Crystal  Symmetry  System  Functional  Remark  Result
ZnTe (zinc telluride)  -  P-on-Te substitution  DD-RSH-CAM  this method missed its lab check  max. stable charge state q 0.00 e; lowest thermodynamically stable charge state -1 e
InGaZnO4 quenched into the amorphous state at 3 K ps⁻¹  -  O atom (bonded to 3 Ga; 2.98 Å from the defect) at an O vacancy (charge 0; the missing O was bonded to 1 In and 2 Ga; nearest metals Ga at 1.5 Å, Ga at 1.7 Å, In at 2.4 Å, In at 3.2 Å and Ga at 3.6 Å)  HSE06 on r2SCAN geometries  such values missed their lab check; a learned potential made the glass  ¹⁷O quadrupole coupling constant (C_Q) 6.38 MHz
Si4O5N2 on (001)-oriented Si  -  Si atom (bonded to 4 O at 1.59 to 1.78 Å; 1.7 Å from the defect's centre; 4.7 Å into the amorphous Si4O5N2 from the interface) at an N vacancy (charge +1; 3.7 Å into the amorphous Si4O5N2 from the interface) in a stack  DFT-HSE06  one small model of the interface; atoms move off their sites  q_IAO(Si) in the ground state 1.83 e
gas-phase dissociation Mo(NtBu)(NH2)2⁺ → Mo(NtBu)(NH2) + NH2⁺  -  -  ωB97M-V//ωB97X-D3(BJ)  not checked against measurements  ΔE_diss(0 K) 8.44 eV
4H-SiC  P6_3mc  H interstitial next to a missing C atom, 4H polytype, charge 0, Cs symmetry, local vibrational mode: the 2nd highest of 2  DFT-r2SCAN  may lie within the host's longitudinal optical band  ω_harm 1002 1/cm; harmonic wavenumber for a supercell of 96 lattice sites with single-k-point sampling 1045 1/cm
surface-fluorinated wurtzite ZnO(10-10), θ(F) = 11.9 nm⁻²  -  reaction Zn(tfac)* + F* + Htfac(g) → Zn(tfac)2* + HF(g) (tfac = trifluoroacetylacetonate) at a top Zn atom (originally bonded to 4 F and 1 O), 1.34 nm² supercell  HSE06-D3(BJ)//r2SCAN+rVV10  not checked against measurements; the surface is metastable, as it has a lower form  ligand uptake energy (negative = exothermic) -0.46 eV
gaseous InMe2(nPr)  -  name: dimethyl(propyl)indium  ωB97M-V//ωB97X-D3(BJ)  -  C 2p character of the orbital vacated on vertical ionization 71 %; In 5p character of the orbital vacated on vertical ionization 11 %; H 1s character of the orbital vacated on vertical ionization 10 %; rms radius of the orbital vacated by ionization without geometry relaxation 2.1 angstrom
barium-doped Hf0.5Zr0.5O2 in the polar Pca2_1 phase, Ba on 3.12% of cation sites with compensating V_O on 1.56% of O sites  -  (001)-oriented film at -1% biaxial strain, single Zr16Hf15BaO63 special quasirandom structure  DFT-PBEsol  not checked against measurements  orientationally averaged static dielectric constant, clamped cell 23.7; clamped out-of-plane dielectric constant of the film (static) 25.3; average ion-clamped dielectric constant ε∞ 5.31; static k value along the long a-axis at fixed strain 21.0; κ along b (static, fixed strain) 24.8; clamped static relative permittivity along the polar axis c 25.3
reaction Ru(dmbd)(CO)3* → Ru(CO)3* + dmbd* on Ru(0001) precovered with 5.0 O per nm²  -  1.59 nm² cell, dmbd: 2,3-dimethylbutadiene  harmonic transition-state theory on optB88-vdW//rev-vdW-DF2  the same calculation in rev-vdW-DF2 missed its lab check on clean surfaces' barriers; the layer rearranges into a higher form than its reference, and a lower one may exist; a lower path may have been missed; only an estimate, as no saddle converged; may be too fast, as any rise to the separated fragments isn't counted; further bonds break past the saddle  log10 of the forward rate coefficient in s⁻¹ at 200 °C -9.9; log10 of the forward rate coefficient in s⁻¹ at 300 °C -6.0; log10 of the forward rate coefficient in s⁻¹ at 400 °C -3.3; log10(sr) at 300 °C, with sr the reactive sticking coefficient without blocking by the layer -2.6
gas-phase EI fragmentation pathway Nb(NH2)5 + e⁻ → [Nb(NH2)4]⁺ + NH2 + 2e⁻  -  -  ωB97M-V//ωB97X-D3(BJ)  not checked against measurements  minimum energy thermochemically required for the reaction at 0 K 8.40 eV
amorphous Al2O3 with 7.2 OH per nm²  -  reaction [C5H7O2]* + Mo(NtBu)2(NMe2)2 → NMe2* + [C5H7O2]Mo(NtBu)2(NMe2) (Mo(NtBu)2(NMe2)2 = bis(tert-butylimido)bis(dimethylamido)molybdenum) at a full inhibitor layer of acetylacetone (enol) (bound by Hacac + OH* → C5H7O2* + H2O; 3.6 per nm²), 1.11 nm² cell, gas at 10 Pa  transition-state theory on ωB97M-V//r2SCAN+rVV10  not checked against measurements; a lower path may exist; crowded by its periodic images; from a constrained structure, not a true saddle; one patch of a glass that a learned potential made; the final products' energy is unknown; the slab has a lower form; with estimated vibrations  log₁₀ of the net reaction rate per surface site (s⁻¹) at 150 °C, side reactions ignored -65.5; log₁₀ of the net reaction rate per surface site (s⁻¹) at 250 °C, side reactions ignored -54.1; log₁₀ of the net reaction rate per surface site (s⁻¹) at 350 °C, side reactions ignored -46.4
gas-phase EI fragmentation pathway YCl3(AsH3) + e⁻ → YCl2(AsH3) + Cl⁺ + 2e⁻  -  -  r2SCAN-D4//ωB97X-D3(BJ)  not checked against measurements  minimum energy thermochemically required for the reaction at 0 K 18.71 eV
C  Fd-3m  ordered alloy formed by replacing 1 out of every 16 C atoms with N, C15N (R3m), uncharged cell, pure shear stress on (111) along [11-2], other stresses zero  RPBE  not checked against measurements; may be of another magnetic state; the cell distorts with no load, and only one orientation of that was followed; earlier instabilities weren't tested; the crystal gives way abruptly  ideal shear strength (first maximum of the true stress) 29.5 GPa; engineering shear strain at peak shear stress 8.8 %
neutral N atom interacting with a neutral W atom in vacuum  -  collision: head-on, energy: CM frame, electronic state: lowest found  scalar-relativistic CCSD(T)  not checked against measurements; lacks spin-orbit coupling, which matters here  turning-point distance for a collision energy of 1 eV 1.303 angstrom; turning-point distance for a collision energy of 3 eV 1.269 angstrom; turning-point distance for a collision energy of 10 eV 1.182 angstrom; turning-point distance for a collision energy of 30 eV 1.044 angstrom; turning-point distance for a collision energy of 100 eV 0.850 angstrom
bare InP(110) surface  -  N atom (in C6H18HfN3; bonded to 2 C and Hf, and to In of the surface) of the adsorbed product of the step Hf(NMe2)4 → Hf(NMe2)3* + NMe2*, surface coverage 0.68 nm⁻²  r2SCAN ΔSCF on r2SCAN+rVV10 geometries  its lab check passed, but had no case like this; the product may have lower forms  N 1s XPS binding energy referred to the vacuum level of the surface before adsorption and calibrated to a single measured peak 403.61 eV
amorphous SiO2 with 4.1 OH/nm²  -  tetrakis(dimethylamido)hafnium adsorbed on a full inhibitor layer of butyl(dimethylamino)dimethylsilane (bound by SiMe2(nBu)(NMe2) + H* → SiC6H15* + C2H7N; 2.1 per nm²), supercell area 1.45 nm², p_gas = 10 Pa  transition-state theory on rev-vdW-DF2//r2SCAN+rVV10  not checked against measurements; one patch of a glass that a learned potential made; the slab has a lower form; with estimated vibrations  log10(equilibrium coverage) of the molecularly adsorbed species at 250 °C, as a fraction of sites and with reactions neglected -8.4